First-principles data

At the DFT (PBE) level, a (010)-oriented Fe3Co2Ni surface in #65 (slab thickness = 17.5 Å) shows a mean nearest-neighbour (NN) spacing of 2.439 Å, a distance between the top and bottom atomic planes of the slab of 15.75 Å and a shortest interatomic distance d_min of 2.360 Å.

At the DFT (PBEsol) level, Hf3C2N in I4/mmm shows a mean atomic volume of 11.9 Å^3/atom.